Crystal & Symmetry & Theory & Energy of formation [eV/atom] \\
\hline
CoMnS4 & P21/c & r2SCAN & -0.5 \\
K2HgF6 & P-3m1 & r2SCAN & -2.0 \\